First-principles data

monoclinic In3PdSr2 (space group Cm) (temperature: 800) was studied in PET-MAD, where its difference between the largest and the smallest expansion along the cell's axes, from 300 K to 800 K, in dynamics under a universal potential equals 17.2 10⁻⁶/K.
orthorhombic TaLu3O7 (space group C2221) (gap: HSE06, wavelength: 1460, pitch: 656, height: 1168) was studied in r2SCAN with the gap of HSE06, with independent particles, where its film's refractive index n at 1460 nm equals 2.02 and its film's extinction coefficient k at 1460 nm equals 0.00.
Within r2SCANh, RbAgHfTe3 (space group P21/m) is found to have a computed band gap of 0.95 eV.
The (100) surface of Hg8In (space group C2/m) was studied in r2SCAN+rVV10, where its surface energy equals 0.43 J/m2.
Within r2SCAN meta-GGA, monoclinic ZnCa2Si (space group P21/m) is found to have a volume of 24.6 Å³/atom.
Within LDA against the same mixture relaxed again, tetragonal NiMg4 (space group I4/m) (compare: mixture) is found to have an energy in LDA above the mixture of its competing phases of 33 meV per atom.
Within r2SCAN meta-GGA, trigonal AlCo3Fe2 (space group P-3m1) is found to have a ratio of the second-greatest to the greatest of the three principal plasma energies of 1, a share of sunlight that a flat surface absorbs of 41 %, a transmittance of daylight through a film 10 nm thick of 20 %, a plasmonic quality −ε1/ε2 at 633 nm of 0.23, a reflectance at 633 nm of 62 % and a contrast of the reflectance between polarisations at 633 nm of 6 points.
Within r2SCAN meta-GGA, the (111) surface of SrPrAl3O7 (space group Cmm2) (remark: may be polar) is found to have a surface energy of 1.44 J/m2.
Within rev-vdW-DF2, trigonal ZrSeS (space group P3m1) is found to have an energy of formation of -1.50 eV/atom.
orthorhombic LiSi2N3 (space group Cmc21) was studied in HSE06, of the electrons alone, at long wavelengths, where its refractive index equals 1.989 and its birefringence equals 0.040.
Within r2SCAN+rVV10, tetragonal CuBa2LiN2 (space group P42/mnm) is found to have an energy of formation of -0.52 eV/atom.
Within r2SCAN meta-GGA, FeSi4P4 (space group P1) is found to have a volume of 15.9 Å³/atom.
Hf7ZrO16 (space group P1) (gap: HSE06, wavelength: 532, thickness: 500) was studied in an independent-particle absorption spectrum (r2SCAN, shifted to HSE06's gap), where its computed height of the onset of absorption above the band gap equals 0.30 eV, its refractive index at 532 nm equals 2.14 and its birefringence at 532 nm equals 0.055.
Within r2SCAN+U, perovskite MoCaO3 is found to have a density of 5.10 g/cm³ and an energy above competing phases of 6 meV/atom. As measured, it has a density of 5.171 g/cm³ (perovskite type, X-ray cell volume).
Within r2SCAN meta-GGA, orthorhombic Zn2MgO3 (space group Cmc21) (temperature: 300) is found to have a lattice thermal conductivity in its best direction at 300 K by the Boltzmann equation in r2SCAN of 30.10 W/(m K), a mean lattice thermal conductivity with one isotope of each element at 300 K by the Boltzmann equation in r2SCAN of 27.72 W/(m K), a share of the heat-carrying phonons' scattering that is by four-phonon collisions at 300 K by the Boltzmann equation in r2SCAN of 6.6 %, a free path beyond which half of the heat is carried at 300 K by the Boltzmann equation in r2SCAN of 134.8 nm, a lattice thermal conductivity along a at 300 K by the Boltzmann equation in r2SCAN of 23.52 W/(m K) and a lattice thermal conductivity along b at 300 K by the Boltzmann equation in r2SCAN of 24.61 W/(m K).
tetragonal ZnCa4O5 (space group I4) was studied in r2SCAN meta-GGA, where its energy of formation equals -2.85 eV/atom.
Within r2SCAN meta-GGA, the tetragonal ZnNi2Sc2 (211) surface (space group P4/m) (no spin) is found to have a work function of 3.70 eV.
trigonal RuZrBiO6 (space group P312) (temperature: 300) was studied in DFT (PBEsol), where its share of the heat-carrying phonons' scattering that is by four-phonon collisions at 300 K by the Boltzmann equation in PBEsol equals 10.4 % and its free path beyond which half of the heat is carried at 300 K by the Boltzmann equation in PBEsol equals 22.5 nm.
La3RuAg (space group Pnma) was studied in r2SCAN with the coupling to phonons, where its Sommerfeld coefficient γ in r2SCAN, with any correction for spin-orbit coupling equals 18.26 mJ/(mol K²).
cubic strontium orthogermanate (space group Fd-3m) was studied in HSE06 with independent particles, at long wavelengths, where its long-wave birefringence by independent particles on HSE06's bands equals 0.000 and its long-wave refractive index by independent particles on HSE06's bands equals 1.76.
Within HSE06 with independent particles, rhombohedral InGeSe (space group R-3m) (wavelength: 850) is found to have an electronic permittivity by independent particles on HSE06's bands of 8.89.
Within r2SCAN meta-GGA, orthorhombic AlZnON (space group Pmn21) is found to have an energy of formation of -1.70 eV/atom.
Pd4GeSb (space group Pnma) was studied in r2SCAN meta-GGA, where its bulk modulus equals 140 GPa.
Within AMSET without the carriers' screening of phonons (r2SCAN's bands fitted to HSE06's, with spin-orbit coupling), CaFe2O4-type La2BaO4 is found to have a mobility of electrons at 900 K by AMSET of 2 cm²/(V s), a peak power factor with electrons at 900 K by AMSET of 1.8 μW/(cm K²), a Seebeck coefficient with 10¹⁹ electrons per cm³ at 900 K by AMSET of -396 μV/K, a peak figure of merit with electrons at 900 K for an assumed lattice of 0.14, a mobility of electrons at 900 K by AMSET along the second-best axis of 2 cm²/(V s) and a rate at which polar phonons scatter electrons in the pure crystal at 900 K of 834.0 per ps.
Within r2SCAN+rVV10, from the optical spectrum, rhombohedral Dy3Se2 (space group R-3m) is found to have a plasma energy of the free electrons of 2.86 eV.
Within r2SCAN meta-GGA, monoclinic Cd2Si2AsP3 (space group C2) is found to have an electronic permittivity by r2SCAN of 9.98.
Within r2SCAN+rVV10, the cubic CdBa (110) surface (space group Pm-3m) is found to have a work function of 2.61 eV.
Within r2SCAN meta-GGA, LiNb2O5 (space group P-1) (no spin) is found to have an energy of formation of -2.73 eV/atom.
tetragonal In4NiMg (space group I4/mcm) was studied in r2SCAN+rVV10, from the optical spectrum, where its plasma energy of the free electrons equals 5.12 eV.
the triclinic SnZnCu2Te2Se2 (-111) surface (space group P1) was studied in r2SCAN meta-GGA (remark: may be polar), where its surface energy equals 0.39 J/m2.
Within r2SCAN+U, the orthorhombic TiGd2O5 (110) surface (space group Pnma) is found to have a surface energy of 1.02 J/m2.
orthorhombic Nb3NaO6 (space group Immm) was studied in r2SCAN+rVV10, where its volume equals 11.8 Å³/atom.